Calculated properties

At the optB88-vdW level, a 2D slab of SnBaPCl (R3m) (1L nanosheet) shows a cleavage energy E_cl of 0.33 J m-2.